| Crystal | Symmetry | Case | Functional | Remark | ΔE_B(F 1s) relative to F_O (q = +1) [eV] |
|---|---|---|---|---|---|
| hexagonal La2O3 | P-3m1 | F on O's site next to N on O's site, charge -2, on the O site with 6 La at 2.73 Å and the O site with 4 La at 2.37 to 2.45 Å, atom: F with 6 La at 2.70 to 2.98 Å, 5 O at 2.96 to 3.10 Å and 1 N at 3.11 Å, part of the defect | PBEsol ΔSCF on r2SCAN geometries | such values missed their lab check, which had only other elements; less sure, as charge may have moved towards the hole | -0.48 |